First-principles data

crystal, case, functional, remark, "harmonic ΔG_ads at 200 °C, 10 Pa [eV]", "harmonic ΔG_ads at 300 °C, 10 Pa [eV]", "harmonic ΔG_ads at 400 °C, 10 Pa [eV]"
Al(CH2CHCH2)(CH3CH(CH2)CH3)2 adsorbed on the Al-terminated (10-11) surface of Ni2Al3, -, r²SCAN+rVV10//rev-vdW-DF2, "the same calculation in rev-vdW-DF2 missed its lab check on binding energies; some starts fell apart, so it may be short-lived", -1.06, -0.75, -0.43
Al(CH3CH(CH2)CH3)2(hfac) adsorbed on Al/Cu-terminated η2-CuAl(001) (axes b < c < a), hfac: hexafluoroacetylacetonate, optB88-vdW//rev-vdW-DF2, the same calculation in rev-vdW-DF2 missed its lab check on binding energies, -1.78, -1.44, -1.11